Computed values

r²SCAN+rVV10 run on AlSn3Sb3 (P3m1) finished: ρ_calc = 6.12 g/cm³, formation energy with respect to competing phases = 16 meV/atom, energy of cohesion = 3.28 eV/atom, DOS(EF) = 0.26 per eV per atom
r²SCAN run on Cs2BaI4 (R-3) finished: ρ_calc = 4.01 g/cm³, formation energy with respect to competing phases = 33 meV/atom, energy of cohesion = 3.10 eV/atom [experimental value: Cs2BaI4 (phase not stated): density 4.5 g/cm³ (Eu-doped)]
r²SCAN+rVV10 run on ZrWS5 (Pmn2_1) finished: ρ_calc = 5.20 g/cm³, formation energy with respect to competing phases = 55 meV/atom, energy of cohesion = 5.41 eV/atom
r²SCAN+rVV10 run on Y2BiO5 (P-1) finished: ρ_calc = 6.78 g/cm³, formation energy with respect to competing phases = 19 meV/atom, energy of cohesion = 6.10 eV/atom